{"formula": "VP₄", "sg": "C2/m", "xc": "DFT (r2SCAN)", "electron-phonon coupling constant λ": 0.237, "conduction-electron mean free path at room temperature [nm]": 11.61}
{"formula": "La₃Bi₆SbAs₂", "sg": "C2/m", "case": "(010) biaxial strain, ε = -0.5%", "xc": "DFT (r2SCAN)", "distance from As to its farthest first-shell neighbor [Å]": 3.610, "perpendicular strain ε⊥ along the (010) normal [%]": 0.318}